Simulation summary

compound	space group	method	result
ZrTi5N6	C2/m	r²SCAN	E_form -1.9 eV per atom
Cs12Pb11MgBr24Cl12	C2/m	HSEsol	ρ_calc 4.85 g cm⁻³; ΔE vs. competing phases 17 meV atom⁻¹
BiAsSe3	Pnma	rev-vdW-DF2	calculated band gap 0.4 eV
Fe5Pd7(111)	P4/mmm	PBEsol	WF 4.6 eV